DFT results

Crystal, Symmetry, System, Functional, Remark, Defect formation enthalpy ΔHf [eV]
cubic Ir7Rh, Fm-3m, "neutral Ir vacancy (V(Ir)) (next to 12 Ir), supercell of 32 atoms, under rhodium-rich conditions", HSE06, doubtful: it includes the strain energy of another functional's geometry, 2.28
FeGe2, P42/mnm, "neutral Fe vacancy, 24-atom cell, Ge-rich", PET-OMat-S (machine-learned potential), -, 1.77
orthorhombic Ta5WMo6, Immm, "neutral interstitial N (N(i)), 24-atom cell, chemical potentials of the pure elements", PBEsol, -, -0.77
PuOsB4, Cmmm, "neutral B vacancy (site 3 of 3), 24-atom cell, from the pure elements", MACE-MPA-0 (machine-learned potential), not the ground state, 1.26
Hf3PdNiSi3, Amm2, "neutral Hf vacancy (next to 6 Hf, 4 Ni and 5 Si), 48-atom cell, from the pure elements", r2SCAN, -, 3.88
HfTi3O8, Cm, "neutral Ti interstitial, 36-atom cell, from the pure elements", PBEsol, -, -0.46
rhombohedral CaNi2RuO6, R3, "neutral interstitial He (He(i)), 40-atom cell, chemical potentials of the pure elements", r2SCAN, doubtful, 1.14
AgCu8In3, P3m1, "neutral In vacancy (next to 12 Cu and 4 In), 36-atom cell, from the pure elements", r2SCAN+D4, doubtful: it includes the strain energy of another functional's geometry, 1.31
ZrSnS2Se2, Cc, "neutral Se vacancy (next to 2 Sn and 1 Zr), 24-atom cell, from the pure elements", r2SCAN, -, 1.13
monoclinic Ag6Al5, Cm, "neutral Al vacancy (V(Al)) (next to 8 Ag and 4 Al), supercell of 33 atoms, under aluminum-rich conditions", PBEsol, -, 0.81
rhombohedral BaHf4S8, R-3m, "neutral interstitial Hf (Hf(i)), 26-atom cell, chemical potentials of the pure elements", PBEsol, doubtful: this method may have relaxed the cell to another structure than the given one, 1.28
monoclinic Ni6AlTe2, Cm, "neutral Te vacancy (V(Te)) (8-fold site), 36-atom cell, chemical potentials of the pure elements", r2SCAN, -, 2.41